## 4H-carborundum (P6_3mc), V_Si-C_Si pair, 4H polytype, charge -1, spin 3/2, on the hexagonal site of Si and the quasi-cubic site of Si, about Cs symmetry, nucleus: C with 3 Si at 1.83 Å, 3.63 Å from the atom with the most spin
PBEsol on HSE06 geometries results
carbon-13 contact hyperfine coupling: 37.8 MHz
¹³C anisotropic hyperfine parameter b (A∥ = a + 2b): 13.9 MHz
integrated spin magnetization in the atom's Voronoi volume: 0.491 electrons

## carbon (Fd-3m), Cl_C, charge -1, spin 1, about C2v symmetry, nucleus: C with 4 C at 1.53 to 1.55 Å, 2.33 Å from the atom with the most spin, mean of 2 alike
DD-PBE0 on HSE06 geometries results
carbon-13 contact hyperfine coupling: 9.31 MHz
¹³C anisotropic hyperfine parameter b (A∥ = a + 2b): 0.80 MHz
integrated spin magnetization in the atom's Voronoi volume: 0.017 electrons